schafarzikite-type CoAs2O4; r2SCAN+U, at 300 K with vibrations; vibrationally corrected r²SCAN+U equilibrium volume at 300 K: 14.37 A^3/atom